First-principles data

Q: What does B3LYP-D4/C-PCM give for the TS for cleavage of the In-N bond of the InN cluster model InF2(H2O)-NHIn(OH)2(H2O) by acid hydrolysis with aqueous H3O⁺ (3 further explicit waters, etchant at 1 mol/L, hydrolysis; at this point: In-N breaks and H transfer)?
A: The In–N_LG distance (LG: leaving group) is 2.890 Å and the imaginary frequency magnitude is 178 cm^-1.

Q: What does binary-encounter-Bethe (BEB) theory on G0W0 levels//ωB97X-D3(BJ) give for gaseous CrO2F (name: fluorodioxochromium) (remark: not checked against measurements)?
A: The k_ion (Maxwellian electrons, k_BT = 2 eV) is 4.7e-17 m³/s, the k_ion (Maxwellian electrons, k_BT = 3 eV) is 6e-16 m³/s, the k_ion (Maxwellian electrons, k_BT = 5 eV) is 5.5e-15 m³/s and the k_ion (Maxwellian electrons, k_BT = 10 eV) is 3.7e-14 m³/s.

Task: estimate the PBE0-D3(BJ)/SMD//B3LYP-D4 result for the Ge-N bond-breaking reaction in wet etching of an oxidized germanium nitride surface (modeled as the cluster GeF3-NH2) by aqueous H3PO4 (extra explicit waters: 3, etchant: 1 M, mechanism: associative, path: alternative to the lowest found) (remark: this method missed its lab check; rough, as a constrained structure stands in for a saddle).
Answer: overall free-energy barrier ΔG‡ (25 °C, largest climb from the reactants or any earlier minimum) 89.4 kJ mol⁻¹

Task: estimate the PBEsol ΔSCF on r²SCAN+rVV10 geometries result for a Sn atom (in C6H18N3Sn; bonded to 3 N) of the adsorbed product of the step Sn(NMe2)4 → Sn(NMe2)3* + NMe2* on clean TiN(100) surface (θ = 0.86 nm⁻²) (remark: its lab check passed, but had no case like this; its calibration, in a metal, may not carry over; the product may have lower forms).
Answer: E_B(Sn 3d5/2) (E_F = 0, calibrated to one experimental line) 486.55 eV